DFT results

Ca2(CN2)I2 [C2/m] / r²SCAN+rVV10 / CBM effective mass: 1.10 m₀